crystal, symmetry, functional, result
C26H32B2N2P2, P-1, r²SCAN+SOC, valence spin splitting 0.00 meV; valence spin splitting coefficient α 0.00 eV Å; conduction spin splitting 0.00 meV; conduction spin splitting coefficient α 0.00 eV Å
RhCuSr2O5, Cmc2_1, r²SCAN+U, nearest neighbours (Cu–O) 1.82 Å; nearest neighbours (Rh–O) 1.96 Å; nearest neighbours (Sr–O) 2.50 Å